We ran r2SCAN on La6AgAuO12 (C2/m) (-3% isotropic strain within the (001) plane) and found that its volume is 15 Å³ per atom. When Zr3Se5Te (R3) (-1.5% biaxial strain in the (0001) plane) is calculated with rev-vdW-DF2, the density of states within about 0.2 eV of the Fermi level is 0.135 states/eV per atom, the energy relative to the unstrained cell is 4.346 meV/atom and the mean in-plane stress, positive in tension is -1.720 GPa. We ran PBEsol on PuGa2 (P6/mmm) and found that its volume is 19 Å³ per atom. When InB5P3Sb3 (P3m1) is calculated with r2SCAN-L, the density of states within about 0.4 eV of the Fermi level is 0.147 states/eV per atom. We ran HSE06@PBE on Ba2TlPCl2 (P-6m2) (+4.5% isotropic strain within the (0001) plane) and found that its calculated band gap is 1.0 eV. We ran r2SCAN on LiNaAl2Se4 (I-42m) (with the lattice vectors of LiAgAl2Se4) and found that its elastic constant C13 is 38.59 GPa, its elastic constant C33 is 65.08 GPa, its elastic constant C44 is 5.54 GPa, its Poisson's ratio (Hill average) is 0.397, its longitudinal speed of sound in a polycrystal is 4.312 km/s and its transverse speed of sound in a polycrystal is 1.781 km/s. We ran PBEsol on lithium gallium nitride (Li3GaN2) (Ia-3) (-3% isotropic strain within the (110) plane) and found that its lowest optical phonon at the zone centre (negative if imaginary) is 153.5 cm⁻¹, its mean electronic relative permittivity is 5.069 and its long-wavelength refractive index (mean over directions) is 2.251. When SrCa2Te3 (C2/c) is calculated with r2SCAN, the hole mass (harmonic mean over directions) is 0.361 m_e and the energy relative to the Immm order is -0.346 meV/atom. We ran HSE06 on wurtz-stannite Cu2FeSiS4 (up-up-down-down spin configuration) (remark: doubtful) and found that its energy relative to the parallel start is -9.923 meV per Fe atom. When ThSeF2 (Pmmn) is calculated with SCAN, the formation energy is -3.5 eV per atom. When oxygen (O) (Cmme) is calculated with DD-r2SCANH, the calculated band gap is 2.6 eV. When Pd5SnP (P4/mmm) is calculated with LAK, the density of states within about 0.2 eV of the Fermi level is 0.468 states/eV per atom.